First-principles data

| crystal | space group | method | shear modulus μ [GPa] | elastic modulus (E) [GPa] |
|---|---|---|---|---|
| Hf4C3O | Cmmm | r²SCAN | 179 | 430 |
| Si2Se | Pmmn | r²SCAN | 26 | 62 |
| K2MgMo2O8·2H2O | P-1 | r²SCAN+rVV10 | 20 | 52 |
| ZnTi6N4 | R-3m | r²SCAN | 115 | 287 |
| TcBe3 | P4/mmm | r²SCAN | 106 | 267 |
| ordered Zr1.5Ti0.5C | R3m | r²SCAN | 69 | 174 |
| ScTaGe | I4/mmm | r²SCAN+rVV10 | 48 | 127 |
| monoclinic LiYO2 | P21/c | r²SCAN | 50 | 132 |
| NbZn5 | Cmmm | r²SCAN | 65 | 164 |
| Ti7Te | Fm-3m | r²SCAN | 40 | 108 |
| Pd7Cu | Fm-3m | GGA-PBEsol | 59 | 161 |
| Ca7Mg(O2)8 | P1 | GGA-PBEsol | 44 | 115 |
| Cr3AlC2 | P-6m2 | r²SCAN | 105 | 256 |
| Cr8ZrMo7F48 | R-3 | r²SCAN+U | 29 | 65 |
| WFe15P64 | P1 | r²SCAN | 124 | 289 |
| Sr7Mn4O13 | P21/c | r²SCAN | 56 | 140 |